Simulation summary

[AM05] Zr8C4N3O (R-3m): D(E) averaged from about 0.4 eV below to about 0.4 eV above EF = 0.269 states/eV per atom